* InGaZnO4 in the amorphous state, O atom (bonded to 1 In and 3 Ga; 3.16 Å from the defect) at an O vacancy (charge 0; the missing O was bonded to 2 In, 1 Ga and 1 Zn; nearest metals In at 1.8 Å, Zn at 1.9 Å, Ga at 2.2 Å, In at 2.7 Å and Zn at 3.2 Å): LAK on r2SCAN geometries (remark: such values missed their lab check; a learned potential made the glass) quadrupole coupling C_Q of ¹⁷O -2.76 MHz